We ran r2SCAN molecular dynamics on a recoiling Al atom in Al2O3 (corundum structure, bonded to 6 O, 190-atom cell at 0 K, kicked along [0.22 -0.47 0.25 1], 41° from pointing at a bonded neighbour, on a line that passes 0.7 Å from the Al atom 2.6 Å ahead, one trajectory after a recoil of 39.1 eV) and found that its PKA displacement at t = 3.36 fs is 0.55 angstrom, its PKA displacement at t = 4.73 fs is 0.76 angstrom, its PKA displacement at t = 7.62 fs is 1.15 angstrom, its PKA displacement at t = 11.16 fs is 1.46 angstrom, its PKA displacement at t = 15.93 fs is 1.65 angstrom and its PKA displacement at t = 24.04 fs is 1.72 angstrom.
We ran r2SCAN molecular dynamics on a recoiling N atom in GaN (space group P63mc) (wurtzite structure, bonded to 4 Ga, 192-atom cell at 0 K, kicked about 3° off [10-10], 59° from pointing at a bonded neighbour, on a line that passes 0.5 Å from the Ga atom 3.7 Å ahead, one trajectory after a recoil of 20.6 eV) and found that its PKA displacement at t = 26.18 fs is 2.79 angstrom, its PKA displacement at t = 38.98 fs is 2.98 angstrom, its PKA displacement at t = 59.05 fs is 3.43 angstrom, its PKA displacement at t = 87.85 fs is 4.56 angstrom, its PKA displacement at t = 130.68 fs is 4.73 angstrom and its PKA displacement at t = 195.51 fs is 4.73 angstrom.
We ran r2SCAN molecular dynamics on a PKA on the N sublattice of Si2N2O (sinoite structure, c < b < a, PKA bonded to 3 Si, 200-atom supercell, 0 K, recoil along [-0.82 0.89 1], 38° from the direction to a bonded neighbor, impact parameter 1.0 Å with the O atom 2.5 Å ahead, single trajectory, PKA energy 20.6 eV) and found that its PKA displacement at t = 2.67 fs is 0.44 angstrom, its PKA displacement at t = 4.02 fs is 0.63 angstrom, its PKA displacement at t = 5.46 fs is 0.81 angstrom, its PKA displacement at t = 7.96 fs is 1.06 angstrom, its PKA displacement at t = 11.8 fs is 1.41 angstrom and its PKA displacement at t = 17.15 fs is 1.79 angstrom.